Computed values

According to LAK on r²SCAN geometries, a Zn atom (bonded to 4 O; to 5 O without the defect; 3.59 Å from the defect) at an O vacancy holding two H (charge 0; as two H on metals; the missing O was bonded to 1 Ga and 3 Zn; nearest metals Ga at 1.7 Å, Zn at 2.2 Å, Zn at 2.4 Å, Zn at 2.5 Å and Zn at 3.3 Å) in amorphous ternary oxide containing gallium and zinc in a mole ratio of 1 to 2 (remark: such values missed their lab check; a learned potential made the glass; includes a lasting rearrangement of the glass) has a ⁶⁷Zn quadrupole coupling C_Q (eQV_zz/h) of -19.1 MHz.
At the LAK on r²SCAN geometries level, a Zn atom (bonded to 4 O; 3.26 Å from the defect) at an O vacancy holding one H (charge +1; as H on metal; the missing O was bonded to 5 Zn; nearest metals Zn at 1.9 Å, Zn at 2.3 Å, Zn at 2.3 Å, Zn at 2.4 Å and Zn at 2.7 Å) in amorphous Ga-Zn oxide (Ga:Zn = 1:5) (remark: such values missed their lab check; a learned potential made the glass) shows a ⁶⁷Zn quadrupole coupling C_Q (eQV_zz/h) of 30.2 MHz.